First-principles data

Calculations on SrMgZnF6 (#163) with DFT-r2SCAN yield a principal component of the electric field gradient at the strontium site of -2.64 ×10²¹ V/m², a strontium electric field gradient (EFG) asymmetry parameter of 0.00, an absolute value of eQV_zz/h at the strontium nucleus of 19.4 MHz, a position of the highest-frequency peak in the strontium NQR spectrum of 3.24 MHz, a principal component of the electric field gradient at the magnesium site of 0.21 ×10²¹ V/m² and a magnesium electric field gradient (EFG) asymmetry parameter of 0.00.
Calculations on Tc5Si3 (I4/mcm) with DFT-r2SCAN yield an interband part of Im ε(ω) at a photon energy of 0.5 eV of 113, an interband part of Im ε(ω) at a photon energy of 0.75 eV of 66, an interband part of Im ε(ω) at a photon energy of 1 eV of 44, an interband part of Im ε(ω) at a photon energy of 1.25 eV of 37, an interband part of Im ε(ω) at a photon energy of 1.5 eV of 29 and an interband part of Im ε(ω) at a photon energy of 2 eV of 24.
With r2SCAN+rVV10, we obtain for C16H14N2O2 (P-1) an average C Bader charge of 0.19 e, an average H Bader charge of 0.14 e, an average O Bader charge of -1.21 e and an average N Bader charge of -1.23 e.
Calculations on Na3Ce3TiS8 (#166) with DFT-r2SCAN yield an ωp of 0.34 eV, a square root of the mean-square Fermi velocity of 0.58 ×10⁵ m/s, an interconnect figure of merit ρλ of 358 ×10⁻¹⁶ Ω m², a lowest free-carrier plasma energy of 0.09 eV, a Drude plasma energy (maximum over directions) of 0.42 eV and a ρλ along the most favorable axis of 251 ×10⁻¹⁶ Ω m².
With DFT-r2SCAN, we obtain for SrLaNi8B2 (P6/mmm) a number of electrons in occupied 2p states per B atom of 2.8 and an occupied B 2p band center relative to the Fermi level of -4.20 eV.
With DFT-r2SCAN, we obtain for TiMn2Ga4 (I4/mmm) a worst-axis resistivity scaling figure of merit ρ0 × λ of 17.5 ×10⁻¹⁶ Ω m² and a transport spin polarization of 39 %.
With DFT-r2SCAN, we obtain for CaTa2O6 (#136) a bulk modulus of 189 GPa.
With r2SCAN+SOC, we obtain for TlIn2F7 (#65) a bandgap (r2SCAN, SOC included) of 4.35 eV.